DFT results

* Co5Te6 (R-3), (10-11) surface, 16.2 Å film: DFT-r2SCAN density of electronic states g(E) within roughly 0.2 eV on either side of the Fermi level 0.729 states/eV per atom
* Mo2Si3Ge (Amm2): DFT-r2SCAN unit-cell edge length a 4.573 Å, lattice parameter b 4.574 Å, c lattice constant 7.913 Å, mass density 6.998 g/cm³, average nearest-neighbor distance ⟨dNN⟩ 2.599 Å, closest atom–atom distance 2.572 Å
* CaCu4Al7Pb (C2), close pair: r2SCAN+rVV10+SOC density of electronic states g(E) within roughly 0.4 eV on either side of the Fermi level 0.251 states/eV per atom
* CrLaOSe2 (C2/m), (010) surface, t_film = 3.9 Å: PBEsol+DMFT theoretical Eg 0.4 eV
* AlGa4Co (I4/mcm), Pb incorporated on the Al sublattice (Pb_Al), 1/4 substitution: rMS-RPBEl density of electronic states g(E) within roughly 0.4 eV on either side of the Fermi level 0.345 states/eV per atom
* NbBiSr2O6 (R3), neutral O vacancy (V_O) (4-fold site), cell size N_atoms = 30: DFT-r2SCAN onset energy of strong light absorption (abs. coeff. 10/μm) 3.382 eV, spectral reflectance at 589 nm 18.62 %, 589 nm refractive index 2.468, optical extinction coefficient at a wavelength of 589 nm 0.322, 193 nm refractive index 1.939, optical extinction coefficient at a wavelength of 193 nm 1.174
* ZrSnBr6 (C2/m), Sb incorporated on the Sn sublattice (Sb_Sn), 1/4 substitution: HSE06+D3(BJ) theoretical widest DOS gap near the Fermi level EF 1.601 eV, theoretical energy gap between occupied and unoccupied states 1.601 eV, net magnetic moment of the simulation cell (spin only) 1 Bohr magnetons, max. atomic spin moment ms 0.482 Bohr magnetons
* CuSc3Mg3Ge2 (P-62m): vdW-DF-cx density of electronic states g(E) within roughly 0.2 eV on either side of the Fermi level 0.399 states/eV per atom
* D019 Ir3W, (10-10) surface, t_film = 4.8 Å: r2SCAN+D3(BJ)-ATM (remark: doubtful) density of electronic states g(E) within roughly 0.2 eV on either side of the Fermi level 0.995 states/eV per atom
* Zr3O (R-3c), (10-10) surface, t_film = 6.5 Å: DFT-HSE06 electron work function 3.0 eV
* lithium zinc phosphate (I-4), (100) surface, t_film = 9.5 Å: vdW-DF3-opt1 ionization potential (IP) 7.8 eV
* Nb2Ta3C2N3 (P3m1), neutral N vacancy (V_N) (next to 6 Ta), cell size N_atoms = 40: TM density of electronic states g(E) within roughly 0.4 eV on either side of the Fermi level 0.440 states/eV per atom